Simulation summary

With a mean-field microkinetic model on optB88-vdW//rev-vdW-DF2 (worse than guessing on published processes), we obtain for the (EtCp)Rh(COD)/O3/H2 thermal ALD process for Rh on Rh(111) (doses: 10 Pa for 2 s then 100 Pa for 10 s then 100 Pa for 10 s, with 5 s purges, cod: 1,5-cyclooctadiene) (remark: this model missed its lab check; the model has no sink for the precursor's carbon, so any that stays limits growth; self-limited growth) a net Rh growth per cycle at 200 °C of 1.4 atoms/nm², a net Rh growth per cycle at 300 °C of 1.3 atoms/nm² and a net Rh growth per cycle at 400 °C of 1.3 atoms/nm².